Computed values

a free-standing (001) film of 6 cation layers cut from tetragonal (P42/nmc) Hf0.5Zr0.5O2, indexed on a 3.6 × 3.6 × 5.2 Å cell, Hf and Zr in alternate planes, with 2 H2O taken up on each face per 26 Å² cell by one-shot HSE06 on r2SCAN+rVV10 orbitals and geometries (remark: this method missed its lab check; it may have no barrier to the lower form; sensitive to the arrangement of H; only metastable; the k-mesh can miss a band edge) -> ionisation energy from the bulk band edge (mean of both faces) 7.31 eV